InHf2S4 (R-3m, No. 166) was studied in r2SCAN, where its ΔEf equals -1.5 eV per atom.
Sr3IrO6 (Pa-3) was studied in r2SCAN+rVV10, where its ΔEf equals -2.3 eV per atom.
Within r2SCAN, Ca3Mg3Al10Te20 (R3) is found to have a ΔEf of -0.8 eV per atom.
Within r2SCAN, Y3Al (Cmcm, No. 63) is found to have a ΔEf of -0.2 eV per atom.